| formula | symmetry | method | remark | ΔE_mix vs. Pnma SnTe and Pnma GeTe [meV/atom] |
|---|---|---|---|---|
| ordered Sn₀.₈₇₅Ge₀.₁₂₅Te | Cm, #8 | rev-vdW-DF2 | doubtful: the cell and its end members may not have kept one structure | 7.489 |